crystal & symmetry & theory & remark & net spin moment [μ_B/atom] \\
\hline
Pt$_{3}$Ni$_{2}$Ta$_{4}$ & Immm, No. 71 & r2SCAN & - & 0.0 \\
Ca2Bi2Mg2O9 & P-3c1 & PBEsol & - & 0.0 \\
W$_{5}$Si$_{3}$ & P4/nmm, No. 129 & r2SCAN & - & 0.0 \\
Y6Si3N10 & R-3c & r2SCAN & - & 0.0 \\
FeMg$_{3}$O$_{4}$ & Pm$\bar{3}$m, No. 221 & HSE06 & the magnetic order is undecided & 0.0 \\
Co$_{3}$Th & Cmcm, No. 63 & r2SCAN & - & 0.0 \\
inverse spinel SnZn$_{2}$O$_{4}$ & P4$_{1}$22, No. 91 & r2SCAN+rVV10 & - & 0.0 \\
TiPbCs$_{2}$O$_{4}$ & R$\bar{3}$m, No. 166 & r2SCAN & - & 0.0 \\